First-principles data

r2SCAN+rVV10 predicts that the etch step (*Ge)GeH2F + HCl(g) → *GeH + GeH2ClF(g) (HCl breaking the last Ge-Ge back bond) on H-terminated Ge(111) (one H per surface Ge atom) (A_cell = 1.25 nm²) has a Ge–H distance of the newly created bond at the product geometry of 1.54 Å.